Calculated properties

## initially bare α-Al2O3(0001), after replacing 10.2 O per nm² by S, 1.37 nm² cell
r2SCAN+rVV10 results
remark: a rebuilt layer, which a real surface needn't reach
mean Bader charge (added S bonded to 3 Al): -1.57 e
mean S-Al bond length (added S bonded to 3 Al): 2.325 Å

## AlN(0001) at 3 F per 4 top-layer Al, in which 2.0 N atoms per nm² have each been replaced by 3 F, surface unit cell of 1.00 nm²
r2SCAN+rVV10 results
remark: a rebuilt layer, which a real surface needn't reach; the polar slab has an unscreened field
mean Bader charge (added F bonded to 2 Al): -0.90 e
mean F-Al bond length (added F bonded to 2 Al): 1.934 Å